First-principles data

the reaction Co(CH3CH(CH2)CH3)(tmeda)Cl* + H* → Co(tmeda)Cl* + CH3CH(CH3)CH3* on Al/Co-terminated CoAl(110) (tmeda: tetramethylethylenediamine) was studied in r²SCAN+rVV10//rev-vdW-DF2 (remark: the same calculation in rev-vdW-DF2 missed its lab check; a bond is so stretched that an adsorbate may be little more than its pieces; the energy of spin polarization is rev-vdW-DF2's; may be too high, as its change with spin is borrowed; the barrier may be far too high, as the path may not begin at the reactant's lowest pose; the path may not begin at the reactant's pose; the slab's lower magnetic state isn't used; further bonds break past the saddle), where its activation barrier from the separately adsorbed reactants equals 1.22 eV.

Within optB88-vdW//rev-vdW-DF2, the reaction Ni(iPr-amd)* + H* → Ni* + HiPr-amd* on Al/Ni-terminated NiAl(110) (HiPr-amd: N,N'-diisopropylacetamidine, iPr-amd: N,N'-diisopropylacetamidinate) (remark: the same calculation in rev-vdW-DF2 missed its lab check; the saddle is only one stage's, and another may be higher; a much lower path may exist; DFT didn't follow the whole path) is found to have an activation barrier from the separately adsorbed reactants of 1.46 eV.

Within optB88-vdW//rev-vdW-DF2, the reaction PtCl2(CO)2* + SiI3* → PtCl(CO)2* + SiClI3* on Si-terminated PtSi(011) (axes b < a < c) (remark: the same calculation in rev-vdW-DF2 missed its lab check; a pose with a barely broken bond is lower; the path may rise further; only an estimate, as no saddle converged; the top lies below the separated reactants or products) is found to have an activation barrier from the separately adsorbed reactants of -0.24 eV.

the reaction CH3CH(CH3)NC(CH3)NC(CH2)CH3* + O* → CH3CH(CH3)NC(CH3)NC(CH2)CH2* + OH* on Cu(111) was studied in RPBE//rev-vdW-DF2, where its activation barrier from the separately adsorbed reactants equals 0.39 eV.

H* + TiBr₄* → HBr* + TiBr₃* on Si-terminated C54-structured TiSi₂(111) was studied in r²SCAN+rVV10//rev-vdW-DF2 (remark: the same calculation in rev-vdW-DF2 missed its lab check), where its activation barrier from the separately adsorbed reactants equals 1.32 eV.

Within rev-vdW-DF2, the reaction of adsorbed RuCl₄ with adsorbed SiCl₃ to form adsorbed RuCl₃ and SiCl₄ on CsCl-type RuSi(110) with mixed Ru/Si termination (remark: this method missed its lab check; the barrier may be too low, as DFT didn't follow the whole path; only an estimate, as no saddle converged) is found to have an activation barrier from the separately adsorbed reactants of 1.31 eV.

C₂H₅* + O* → CH₃CH* + OH* on Mo(111) was studied in r²SCAN+rVV10//rev-vdW-DF2 (remark: the same calculation in rev-vdW-DF2 missed its lab check), where its activation barrier from the separately adsorbed reactants equals 1.25 eV.

the reaction Ir(acac)3* + H* → Ir(acac)2* + Hacac* on Ir(111) (Hacac: acetylacetone (enol), acac: acetylacetonate) was studied in r²SCAN+rVV10//rev-vdW-DF2 (remark: the same calculation in rev-vdW-DF2 missed its lab check; the barrier may be far too high, as the path may not begin at the reactant's lowest pose; only an estimate, as no saddle converged), where its activation barrier from the separately adsorbed reactants equals 1.44 eV.

CH₂CHCHCH* + O* → CHCHCHCH* + OH* on Ru(0001) was studied in rev-vdW-DF2 (remark: this method missed its lab check), where its activation barrier from the separately adsorbed reactants equals 1.55 eV.

Within optB88-vdW//rev-vdW-DF2, CH₂CHC* + O* → CHCHC* + OH* on Co(0001) (remark: the same calculation in rev-vdW-DF2 missed its lab check) is found to have an activation barrier from the separately adsorbed reactants of 1.24 eV.

the elementary step hfac* + CH₃OH* → H(hfac)* + CH₃O* over Rh(211) (Hhfac: hexafluoroacetylacetone (enol), hfac: hexafluoroacetylacetonate) was studied in r²SCAN+rVV10//rev-vdW-DF2 (remark: the same calculation in rev-vdW-DF2 missed its lab check; the slab's lower magnetic state isn't used), where its activation barrier from the separately adsorbed reactants equals 0.42 eV.

WCl₅* + Al* → WCl₄* + AlCl* on W(110) was studied in RPBE//rev-vdW-DF2 (remark: only an estimate, as no saddle converged), where its activation barrier from the separately adsorbed reactants equals 0.08 eV.

Within RPBE//rev-vdW-DF2, the reaction Hf(N(CH3)2)* + H* → Hf* + HN(CH3)2* on Si-terminated HfSi(210) (axes b < c < a) (remark: a lower minimum lies just before the saddle; only an estimate, as no saddle converged) is found to have an activation barrier from the separately adsorbed reactants of 1.09 eV.

the elementary step ScHI₂* + H* → ScI₂* + H₂* on Al/Sc-terminated Al₃Sc(111) was studied in r²SCAN+rVV10//rev-vdW-DF2 (remark: the same calculation in rev-vdW-DF2 missed its lab check; the saddle is only one stage's, and another may be higher; DFT didn't follow the whole path), where its activation barrier from the separately adsorbed reactants equals 0.87 eV.

the surface reaction Si₃H₈* + Cl* → SiH₃SiH₂SiH₂* + HCl* on the Si-terminated (112) surface of tetragonal MoSi₂ was studied in optB88-vdW//rev-vdW-DF2 (remark: the same calculation in rev-vdW-DF2 missed its lab check), where its activation barrier from the separately adsorbed reactants equals 1.51 eV.

Si₃H₈* + Br* → SiH₃SiH₂SiH₂* + HBr* on Si-terminated TaSi₂(101̄2) was studied in optB88-vdW//rev-vdW-DF2 (remark: the same calculation in rev-vdW-DF2 missed its lab check), where its activation barrier from the separately adsorbed reactants equals 1.51 eV.

Within RPBE//rev-vdW-DF2, the elementary step H₂O* + Cl* → HCl* + OH* on Co/Si-terminated CoSi(100) (remark: only an estimate, as no saddle converged) is found to have an activation barrier from the separately adsorbed reactants of 0.60 eV.

the reaction Al(N(CH3)2)* + H* → Al* + HN(CH3)2* on Al-terminated Al3Ta(110) was studied in r²SCAN+rVV10//rev-vdW-DF2 (remark: the same calculation in rev-vdW-DF2 missed its lab check; a lower minimum lies just before the saddle), where its activation barrier from the separately adsorbed reactants equals 1.09 eV.

the formation of TiBr* and HBr* from TiBr₂* and H* on the silicon-terminated TiSi(210) surface (indexed with b < c < a) was studied in RPBE//rev-vdW-DF2 (remark: the saddle is mainly another motion than the bond's breaking), where its activation barrier from the separately adsorbed reactants equals 2.38 eV.

Within RPBE//rev-vdW-DF2, the reaction Al(C2H5)3* + TiCpCl3* → Al(C2H5)3Cl* + TiCpCl2* on Al-terminated γ-TiAl(110) (remark: may include the slab's own magnetism; only an estimate, as no saddle converged) is found to have an activation barrier from the separately adsorbed reactants of 1.16 eV.

Within optB88-vdW//rev-vdW-DF2, the surface reaction Al(CH₃CH(CH₂)CH₃)3(ads) + TiCl₄(ads) → Al(CH₃CH(CH₂)CH₃)3Cl(ads) + TiCl₃(ads) on Al-terminated Al₃Ti(110) (remark: the same calculation in rev-vdW-DF2 missed its lab check; the saddle is only one stage's, and another may be higher; DFT didn't follow the whole path) is found to have an activation barrier from the separately adsorbed reactants of 1.20 eV.

the reaction NH* + O* → OH* + N* on Si-terminated MnP-type RhSi(011) (axes b < a < c) was studied in r²SCAN+rVV10//rev-vdW-DF2 (remark: the same calculation in rev-vdW-DF2 missed its lab check; a lower minimum lies just before the saddle; the top lies below the separated reactants or products), where its activation barrier from the separately adsorbed reactants equals -0.01 eV.

the reaction HI* + O* → OH* + I* on Ni/Si-terminated NiSi(010) (axes b < a < c) was studied in RPBE//rev-vdW-DF2 (remark: a lower minimum lies just before the saddle), where its activation barrier from the separately adsorbed reactants equals 0.13 eV.

CH₃CH(CH₃)N* + O* → CH₃C(CH₃)N* + OH* on Ni(111) was studied in RPBE//rev-vdW-DF2, where its activation barrier from the separately adsorbed reactants equals 1.33 eV.